Within r2SCAN, a vanadium dopant on a B site in cubic boron nitride (total magnetic moment 0 μB for q = +2 and 1 μB for q = +1) (remark: such energies were too low in their lab check) is found to have an Eem for electron capture at q = +2 (vertical, if radiative) of 4.39 eV and an E_abs for hole photoemission to the valence band from q = +2 (vertical) of 0.61 eV.
An O atom (in CH3AlClO3; bonded to 2 O; accepting an H bond from O) of the adsorbed product of the step O-AlMeCl* + O3 → O-AlCl(OOOMe)* (earlier: AlMe2Cl monomer binds at O-H and loses Me as CH4) on hydroxylated α-Al2O3(0001) slab carrying 15.3 bridging OH groups per square nanometer of surface (coverage 0.73 × 10¹⁴ cm⁻²) was studied in r2SCAN ΔSCF on r2SCAN+rVV10 geometries (remark: its lab check passed, but had no case like this; the product may have lower forms), where its ΔBE_initial(O 1s) vs. substrate peak equals 4.43 eV.